Calculated properties

r2SCAN shifted to the HSE06 gap gives monoclinic Be2Ag2F7 in C2/m a direct absorption edge (α = 10 μm⁻¹) of 0.74 eV and an ideal solar cell efficiency η (thickness L = 0.5 μm, direct absorption) of 20.4 %.
r2SCAN shifted to the HSE06 gap gives Tl4SrU3O12 in Im-3m a direct absorption edge (α = 10 μm⁻¹) of 4.02 eV, a linear absorption coefficient (direct transitions, 589 nm) of 0.00 per μm and an ideal solar cell efficiency η (thickness L = 0.5 μm, direct absorption) of 0.9 %.
r2SCAN shifted to the HSE06 gap gives cubic double perovskite MgSr2TeO6 a direct absorption edge (α = 10 μm⁻¹) of 6.13 eV, a linear absorption coefficient (direct transitions, 589 nm) of 0.00 per μm and an ideal solar cell efficiency η (thickness L = 0.5 μm, direct absorption) of 0.0 %.
r2SCAN+rVV10 shifted to the HSE06 gap predicts that monoclinic C16H10Cl2N2O4 in P21/c has a direct absorption edge (α = 10 μm⁻¹) of 1.89 eV and an ideal solar cell efficiency η (thickness L = 0.5 μm, direct absorption) of 13.9 %.
r2SCAN+rVV10 shifted to the HSE06 gap predicts that triclinic C12H8AgF6N6P in P-1 has a direct absorption edge (α = 10 μm⁻¹) of 1.62 eV and an ideal solar cell efficiency η (thickness L = 0.5 μm, direct absorption) of 19.8 %.
r2SCAN+U+rVV10 shifted to the HSE06 gap predicts that K6VBr8 in Fm-3m has a direct absorption edge (α = 10 μm⁻¹) of 5.96 eV, a linear absorption coefficient (direct transitions, 589 nm) of 0.00 per μm and an ideal solar cell efficiency η (thickness L = 0.5 μm, direct absorption) of 0.0 %.
r2SCAN shifted to the HSE06 gap predicts that cubic Np3KRb4O12 in Im-3m has a direct absorption edge (α = 10 μm⁻¹) of 4.23 eV, a linear absorption coefficient (direct transitions, 589 nm) of 0.00 per μm and an ideal solar cell efficiency η (thickness L = 0.5 μm, direct absorption) of 0.2 %.
r2SCAN shifted to the HSE06 gap predicts that rhombohedral Ru2K3O6 in R3 has a direct absorption edge (α = 10 μm⁻¹) of 1.74 eV and an ideal solar cell efficiency η (thickness L = 0.5 μm, direct absorption) of 22.7 %.
r2SCAN shifted to the HSE06 gap gives monoclinic IrCu2Na3O6 in C2/m a direct absorption edge (α = 10 μm⁻¹) of 0.73 eV and an ideal solar cell efficiency η (thickness L = 0.5 μm, direct absorption) of 9.8 %.
r2SCAN shifted to the HSE06 gap predicts that BeO in F-43m has a direct absorption edge (α = 10 μm⁻¹) of 9.91 eV, a linear absorption coefficient (direct transitions, 589 nm) of 0.00 per μm and an ideal solar cell efficiency η (thickness L = 0.5 μm, direct absorption) of 0.0 %.
r2SCAN shifted to the HSE06 gap gives cubic TcCa2NaH6 in Fm-3m a direct absorption edge (α = 10 μm⁻¹) of 3.75 eV, a linear absorption coefficient (direct transitions, 589 nm) of 0.00 per μm and an ideal solar cell efficiency η (thickness L = 0.5 μm, direct absorption) of 1.6 %.
r2SCAN shifted to the HSE06 gap predicts that cubic AmScRa2O6 in Fm-3m has a direct absorption edge (α = 10 μm⁻¹) of 3.19 eV, a linear absorption coefficient (direct transitions, 589 nm) of 0.00 per μm and an ideal solar cell efficiency η (thickness L = 0.5 μm, direct absorption) of 3.4 %.
r2SCAN shifted to the HSE06 gap gives cubic PuBa6O8 in Fm-3m a direct absorption edge (α = 10 μm⁻¹) of 5.86 eV, a linear absorption coefficient (direct transitions, 589 nm) of 0.00 per μm and an ideal solar cell efficiency η (thickness L = 0.5 μm, direct absorption) of 1.0 %.
r2SCAN shifted to the HSE06 gap predicts that Sr2BiNbO6 in Pn-3 has a direct absorption edge (α = 10 μm⁻¹) of 3.56 eV, a linear absorption coefficient (direct transitions, 589 nm) of 0.00 per μm and an ideal solar cell efficiency η (thickness L = 0.5 μm, direct absorption) of 2.5 %.
r2SCAN shifted to the HSE06 gap predicts that cubic ZrMg6O8 in Fm-3m has a direct absorption edge (α = 10 μm⁻¹) of 6.62 eV, a linear absorption coefficient (direct transitions, 589 nm) of 0.00 per μm and an ideal solar cell efficiency η (thickness L = 0.5 μm, direct absorption) of 0.0 %.
r2SCAN shifted to the HSE06 gap predicts that Tl4Pa3NpO12 in Im-3m has a direct absorption edge (α = 10 μm⁻¹) of 5.27 eV, a linear absorption coefficient (direct transitions, 589 nm) of 0.00 per μm and an ideal solar cell efficiency η (thickness L = 0.5 μm, direct absorption) of 0.1 %.
r2SCAN shifted to the HSE06 gap gives cubic ScLaF6 in Fm-3m a direct absorption edge (α = 10 μm⁻¹) of 9.63 eV, a linear absorption coefficient (direct transitions, 589 nm) of 0.00 per μm and an ideal solar cell efficiency η (thickness L = 0.5 μm, direct absorption) of 0.0 %.
r2SCAN+rVV10 shifted to the HSE06 gap predicts that monoclinic NpRbCl4 in C2/c has a direct absorption edge (α = 10 μm⁻¹) of 1.56 eV and an ideal solar cell efficiency η (thickness L = 0.5 μm, direct absorption) of 26.9 %.
r2SCAN+rVV10 shifted to the HSE06 gap predicts that cubic rubidium sulfide has a direct absorption edge (α = 10 μm⁻¹) of 3.92 eV, a linear absorption coefficient (direct transitions, 589 nm) of 0.00 per μm and an ideal solar cell efficiency η (thickness L = 0.5 μm, direct absorption) of 1.5 %.
r2SCAN+U shifted to the HSE06 gap gives cubic Cr3B7O13Br a direct absorption edge (α = 10 μm⁻¹) of 6.31 eV, a linear absorption coefficient (direct transitions, 589 nm) of 0.00 per μm and an ideal solar cell efficiency η (thickness L = 0.5 μm, direct absorption) of 0.0 %.
r2SCAN shifted to the HSE06 gap predicts that Al3Na4Ge3O12I sodalite has a direct absorption edge (α = 10 μm⁻¹) of 6.48 eV, a linear absorption coefficient (direct transitions, 589 nm) of 0.00 per μm and an ideal solar cell efficiency η (thickness L = 0.5 μm, direct absorption) of 0.0 %.
r2SCAN+rVV10 shifted to the HSE06 gap gives cubic DyLiRb2Br6 in Fm-3m a direct absorption edge (α = 10 μm⁻¹) of 5.75 eV, a linear absorption coefficient (direct transitions, 589 nm) of 0.00 per μm and an ideal solar cell efficiency η (thickness L = 0.5 μm, direct absorption) of 0.0 %.
r2SCAN shifted to the HSE06 gap predicts that cubic RhMgNaH6 in F-43m has a direct absorption edge (α = 10 μm⁻¹) of 5.69 eV, a linear absorption coefficient (direct transitions, 589 nm) of 0.00 per μm and an ideal solar cell efficiency η (thickness L = 0.5 μm, direct absorption) of 0.0 %.
r2SCAN shifted to the HSE06 gap gives Na2PtH6 in Fm-3m a direct absorption edge (α = 10 μm⁻¹) of 5.51 eV, a linear absorption coefficient (direct transitions, 589 nm) of 0.00 per μm and an ideal solar cell efficiency η (thickness L = 0.5 μm, direct absorption) of 0.0 %.